First-principles data

When V_{Hf} in hafnon (hafnium(IV) silicate) (charge +2, spin 1, about C2 symmetry, nucleus: O with 1 Si at 1.63 Å and 2 Hf at 2.12 to 2.33 Å, 2.65 Å from the atom with the most spin, mean of 2 alike) is calculated with r2SCAN on HSE06 geometries (remark: the state is in doubt; in a test radical the isotropic part was over 25% off the all-electron value), the isotropic ¹⁷O HFCC is -5.73 MHz and the anisotropic part b of the ¹⁷O hyperfine interaction (A∥ = a_iso + 2b) is -5.11 MHz.
When a free-standing (001) film of 6 cation layers cut from brookite (Pbca) TiO2 (indexed on a 9.2 × 5.4 × 5.1 Å cell, with 2 HCl taken up on each face per 50 Å² cell) is calculated with r2SCAN+rVV10 (remark: not checked against measurements; sensitive to the arrangement of H; the k-mesh can miss a band edge), the mean IE of the two faces is 8.16 eV, the average electron affinity (EA) of the top and bottom surfaces is 5.41 eV and the theoretical energy gap (counting any surface states) is 2.75 eV.
We ran ωB97M-V/C-PCM//B3LYP-D4 on the aqueous reaction H2O + SiCl(OH)2(OSiH3) → HCl + Si(OH)3(OSiH3) (undissociated molecules at 1 mol/L in pure water, no explicit solvent) (remark: checked against only a few measurements) and found that its reaction Gibbs energy ΔrG at 25 °C is -17.3 kJ/mol.
When a C atom (bonded to 3 H and C; one of 2 alike) of intact adsorbed HNEt2 on Si(100)-p(2×2) (clean, buckled dimers) (θ = 0.85 nm⁻²) is calculated with r2SCAN+rVV10, the d_C-H is 1.09 Å, the d(C–C) is 1.51 Å and the height above the topmost non-hydrogen atom of the adsorbate-free surface is 2.7 Å.
We ran ωB97M-V//ωB97X-D3(BJ) on the gas-phase dissociation CClBrI⁺ → CClBr⁺ + I (remark: not checked against measurements) and found that its fragmentation energy at 0 K is 2.81 eV.
When HfO2:La,Al (P21/c monoclinic), La on 3.12% and Al on 3.12% of cation sites, compensating vacancies on 1.56% of O sites (fully relaxed, single Hf30LaAlO63 SQS) is calculated with r2SCAN+rVV10 (remark: not checked against measurements), the Hill bulk modulus, BH is 191 GPa and the VRH shear modulus is 96 GPa.
We ran HSE06 hybrid DFT on C on O's site next to C on O's site in monoclinic HfO2 [P21/c] (in its lowest form at each charge) (remark: the supercell may bias an open shell's anisotropy; not checked against measurements) and found that its biaxial strain coefficient of the formation energy ((001) plane, tensile strain positive) in charge state +1, Fermi energy at the valence-band maximum is -61 meV/% and its strain sensitivity of the charged-state formation energy at the VBM, q = +1, uniaxial tensile stress along [100], signed per unit tensile strain is -43 meV/%.
We ran LAK on r2SCAN geometries on a Zn atom (neighbours O at 1.91, 1.93 and 2.09 Å; H at 1.72 Å; nearest metal In at 3.16 Å; 1.72 Å from the defect) at an O vacancy holding one H (charge +1; as H on metal; the missing O was bonded to 2 In and 1 Zn; nearest metals Zn at 1.9 Å, In at 2.1 Å, In at 2.3 Å, Ga at 3.2 Å and Ga at 3.3 Å) in a-InGaZnO4 (cooling rate 270 K/ps) (remark: such values missed their lab check; a learned potential made the glass) and found that its electric quadrupole interaction constant C_Q(⁶⁷Zn) is 17.7 MHz and its quadrupolar asymmetry is 0.59.
When Hf(OEt)4 adsorbed on amorphous SiO2 with 4.1 OH per nm² (coverage 0.34 per nm², reacted: split into HfC6H15O3 (on O) and C2H5O (on Si), 1 Hf-O bond opened) is calculated with RPBE-D3//r2SCAN+rVV10 (remark: the same calculation in r2SCAN+rVV10 missed its lab check; one small patch, and a learned potential made the glass; counts from the monomer, though the vapour can be largely dimers; the surface is metastable, as it has a lower form; other products may be lower), the ΔE_ads, reactive, from the gas phase (exothermic < 0) is -1.58 eV.
We ran scalar-relativistic CCSD(T) on an isolated neutral Na–Sn atom pair (lowest electronic state found, relative to the separated-atom limit) (remark: not checked against measurements) and found that its interatomic potential at 1.2 Å is 40.27 eV, its interatomic potential at 1.3 Å is 26.74 eV, its interatomic potential at 1.4 Å is 18.17 eV, its interatomic potential at 1.5 Å is 12.57 eV, its interatomic potential at 1.6 Å is 8.757 eV and its interatomic potential at 1.8 Å is 4.108 eV.
When a vacancy of O next to a vacancy of O in hexagonal La2O3 [P-3m1] (charge -3, spin 3/2, on the O site with 4 La at a mean 2.39 Å and the O site with 4 La at a mean 2.39 Å, about C2h symmetry, nucleus: O with 4 La at 2.33 to 2.44 Å, 4.6 Å from the atom with the most spin, mean of 4 alike) is calculated with PBEsol on HSE06 geometries (remark: the ground state is unsure; the sign means little, as η is near 1), the oxygen-17 quadrupole coupling constant (QCC) is 0.63 MHz.
We ran rev-vdW-DF2 on the reaction H2* + O* → OH* + H* on Al-terminated RuAl(100) (remark: this method missed its lab check) and found that its E_act vs. separately adsorbed reactants is 0.22 eV.
We ran TASK on r2SCAN geometries on GaAs (F-43m) with Ge on 6.25% of the As sites (1.4×10²¹ cm⁻³) (periodic array of neutral dopants, at the undoped r2SCAN lattice, no spin-orbit coupling) (remark: not checked against measurements) and found that its free-hole-to-acceptor ratio p/NA is 1.
When the aqueous half-reaction [VO(OH)3] + H2O + H⁺ + e⁻ ⇌ [VO(OH)2(H2O)2] is calculated with PBE0-D3(BJ)/SMD//B3LYP-D4 with no outer waters (remark: the same calculation in ωB97M-V/SMD missed its lab check; the method's mean absolute error on like measurements is 0.38 V), the standard reduction potential vs. SHE is 0.32 V.
When the reaction CH2CO* → CH2* + CO* on W(110) is calculated with RPBE//rev-vdW-DF2 (remark: not checked against measurements), the energy change of the surface reaction, each species adsorbed on its own is -0.22 eV.
We ran r2SCAN+rVV10 on hexagonal wurtzite GaN with a cation-site Be fraction of 8.33% and an anion-site O fraction of 8.33% (fully relaxed, single Ga44Be4N44O4 SQS) and found that its density ρ is 5.944 g/cm³, its effective frequency of polar phonons polarized perpendicular to c is 512 cm⁻¹ and its c-axis effective polar phonon wavenumber is 500 cm⁻¹.
When W on Ge's site in zinc-blende GeSi [F-43m] (ordered model, neutral, 2 unpaired electrons) is calculated with HSE06 hybrid DFT (remark: from a small supercell, whose images affect the defect strongly), the on-site IFC of W (isotropic) is 16.4 eV/Å².
When Sc_{C} in C (carbon) [Fd-3m] (best-case growth conditions for incorporation, μ_Sc = -1.45 eV and μ_C = 0.12 eV with the elemental standard states as zero) is calculated with r2SCAN with HSE06 band edges (remark: not converged with the cell's size; not checked against measurements), the formation energy in the +1 charge state with the Fermi level at the valence band maximum is 12.60 eV, the formation energy in the 0 charge state with the Fermi level at the valence band maximum is 13.51 eV, the formation energy in the -1 charge state with the Fermi level at the valence band maximum is 15.69 eV and the formation energy for EF in the middle of the band gap is 13.04 eV.
When unsaturated Si bond on an Si atom bonded to one Ge, one O and one Si near the interface of HfO2/SiO2 on Si0.5Ge0.5(001) with the in-plane lattice constant of Si (0.4 Å into Si0.5Ge0.5 from interface 4, the lower-side (001) Si0.5Ge0.5–SiO2 interface) is calculated with HSE06 hybrid DFT (remark: one site in one model; this method failed its lab check on Si and SiC), the defect level above the Si0.5Ge0.5 VBM for a change of charge from 0 to -1 with atoms frozen in the initial-state geometry is 1.03 eV, the lattice relaxation energy following the vertical 0 → -1 transition is 0.53 eV, the defect level above the Si0.5Ge0.5 VBM for a change of charge from -1 to 0 with atoms frozen in the initial-state geometry is -0.05 eV, the lattice relaxation energy following the vertical -1 → 0 transition is 0.56 eV and the mass-weighted distortion ΔQ (0/-1) is 3.8 amu^½ Å.
We ran ωB97M-V//ωB97X-D3(BJ) on the gas-phase dissociation InH3(PMe3)⁺ (in loosely held pieces) → InH2(PMe3) + H⁺ (remark: not checked against measurements) and found that its fragmentation energy at 0 K is 9.68 eV.
When the SiF4/β-Si3N4(0001) adsorption system with site densities of 6.0 per nm² for OH and 6.0 per nm² for NH (intact molecule, surface coverage 0.67 nm^-2) is calculated with r2SCAN+rVV10 (remark: not checked against measurements; the surface is metastable, as it has a lower form), the Ead (negative values indicate attraction to the surface) is -0.40 eV.
We ran r2SCAN meta-GGA on an In atom (bonded to 5 O; 3.79 Å from the defect) at an O vacancy holding one H (charge +1; as H on metal; the missing O was bonded to 2 Ga and 1 Zn; nearest metals Ga at 1.8 Å, Zn at 1.9 Å, Ga at 2.6 Å, Ga at 2.7 Å and Ga at 3.7 Å) in amorphous multicomponent oxide with In, Ga and Zn cations in a mole ratio of 2:1:1 (remark: not checked against measurements; a learned potential made the glass; without the cell's charged background, about 0.2 eV higher per unit of positive charge; with the core hole its sign may differ) and found that its initial-state In 1s binding energy relative to the average for indium in the defect-free film is 0.50 eV and its In 1s binding energy shift in the initial-state approximation, relative to the same atom without the defect is 0.05 eV.
We ran DFT (PBEsol) on Ru migration by the vacancy mechanism in Rh [Fm-3m] (path: the lowest for long-range travel, on Rh's site, paired with a vacancy of Rh) (remark: a rival form or path lies close; a doubtful electronic state; it may have changed its form; this method missed its lab check) and found that its Em(ΔV/V0 = +1.5%, hydrostatic strain) is 2.275 eV, its lowest migration barrier over all orientations under +2% biaxial strain in the (111) plane is 2.144 eV and its activation energy for migration in the most favorable orientation, uniaxially stressed along [100] to +1% strain is 2.227 eV.
When gaseous RuFCl (name: chlorofluororuthenium) is calculated with ωB97M-V//ωB97X-D3(BJ) (remark: not checked against measurements), the vertical ionization potential is 10.58 eV, the adiabatic ionization energy (AIE) is 10.10 eV, the vertical electron affinity EA_v is 2.26 eV, the AEA is 2.36 eV and the VDE of the anion is 2.44 eV.